First-principles data

Crystal, Space group, Theory, Result
Hf3VPd12, P4/mmm, r²SCAN, states at the Fermi level 0.18 per eV per atom
Lu2Co3Ga9, "Cmcm, No. 63", r²SCAN, states at the Fermi level per eV per atom of its element (Lu 5d) 0.44; states at the Fermi level per eV per atom of its element (Lu 4f) 0.002; states at the Fermi level per eV per atom of its element (Co 3d) 0.69; states at the Fermi level per eV per atom of its element (Ga 4s) 0.023; states at the Fermi level per eV per atom of its element (Ga 4p) 0.15
Pb(XeF2)3(PF6)2, "C2/m, No. 12", r²SCAN+rVV10, energy above hull 0.0 meV/atom; cohesive energy 3.13 eV/atom; density 4.39 g/cm³; formation energy with spin-orbit coupling -2.034 eV/atom
orthorhombic antimony selenide, -, r²SCAN+rVV10, nearest neighbours (Sb–Se) 2.59 Å
ZrNi3Ga2, "P63/mmc, No. 194", r²SCAN, resistivity times mean free path along worst axis 32.0 ×10⁻¹⁶ Ω m²
C14H19NO3, Cc, r²SCAN+rVV10, mean Bader charge (C) 0.25 e; mean Bader charge (H) 0.08 e; mean Bader charge (O) -1.22 e; mean Bader charge (N) -1.30 e
apatite-type NaSr3Y(PO4)3F, "P-3, No. 147", r²SCAN, "electrons per atom (filled shells, Y 4d) 1.1; band centre from the valence band top (filled shells, Y 4d) -2.97 eV; electrons per atom (filled shells, P 3p) 1.0; band centre from the valence band top (filled shells, P 3p) -4.56 eV; electrons per atom (filled shells, O 2p) 5.1; band centre from the valence band top (filled shells, O 2p) -2.23 eV"
LaYPd4Ga2, "Pmc21, No. 26", r²SCAN, nearest neighbours (Pd–Ga) 2.55 Å; nearest neighbours (Y–Pd) 2.99 Å; nearest neighbours (La–Ga) 3.07 Å
Rb4NaMg3F12, "Im-3m, No. 229", r²SCAN, mean Bader basin volume (Rb) 22.2 Å³; mean Bader basin volume (Na) 7.4 Å³; mean Bader basin volume (Mg) 4.6 Å³; mean Bader basin volume (F) 14.6 Å³
Ag2PF6, "C2/c, No. 15", r²SCAN, elastic constant (C46) 1.5 GPa
ordered PdIn0.2Al0.8, "P4/mmm, No. 123", r²SCAN, interband ε2 (0.5 eV) 13; interband ε2 (0.75 eV) 20; interband ε2 (1 eV) 5.6; interband ε2 (1.25 eV) 2.8; interband ε2 (1.5 eV) 1.9; interband ε2 (2 eV) 1.7
Zr6C2ON3, C2/m, r²SCAN, bulk modulus 235 GPa